Simulation summary

## Si2P6O3F2 (space group P2, #3)
r²SCAN+rVV10 with independent particles and HSE06's gap results
independent-particle electronic dielectric constant: 5.63
spread in the absorption edge across light polarizations: 1.90 eV
theoretical maximum solar cell efficiency for a film 500 nm thick: 33.3 %
abs. coeff. (589 nm): 4.81 per μm

## PtRhSBr5 (space group P-1, #2), gap: HSE06, wavelength: 589, thickness: 500
r²SCAN+rVV10 with independent particles and HSE06's gap results
independent-particle electronic dielectric constant: 7.64